Computed values

We ran WC on MoPd (No. 166) (remark: doubtful: it includes the strain energy of another functional's geometry) and found that its energy relative to the Pmma phase is 122.0 meV per atom. We ran AM05 on Ti$_{2}$AuAg (No. 25) (remark: doubtful: it includes the strain energy of another functional's geometry) and found that its energy relative to the Pmma phase is 120.9 meV per atom. When YPd2Zn (R-3m) is calculated with hybrid DFT (HSE06) (remark: doubtful: it includes the strain energy of another functional's geometry), the energy relative to the Pmma phase is -85.13 meV per atom. We ran PBEsol+SOC on NbCo (No. 166) (remark: doubtful: it includes the strain energy of another functional's geometry) and found that its energy relative to the Pmma phase is 394.9 meV per atom. When LaNi2In (Amm2) is calculated with MS-PBEl (remark: doubtful: it includes the strain energy of another functional's geometry), the energy relative to the Pmma phase is 100.1 meV per atom. When FeMn (No. 221) is calculated with DFT-PBEsol (remark: doubtful), the energy relative to the Pmma phase is 157.9 meV per atom. When germanium selenide (No. 186) is calculated with hybrid DFT (HSE06) (remark: doubtful: it includes the strain energy of another functional's geometry), the energy relative to the Pmma phase is 178.7 meV per atom. When LaZrNO$_{2}$ (No. 24) is calculated with MACE-MPA-0+D3(BJ) (machine-learned potential), the energy relative to the Pmma phase is -157.5 meV per atom.